Computed values

Crystal, Space group, Theory, Oxygen electric field gradient (V_zz) [×10²¹ V/m²], Electric field gradient asymmetry η at the oxygen nucleus, abs(C_Q) for O [MHz], Highest ν_NQR(O) [MHz]
C₁₄H₁₄N₆O, #9, r²SCAN+rVV10, -20.1, 0.85, 12.4, 3.37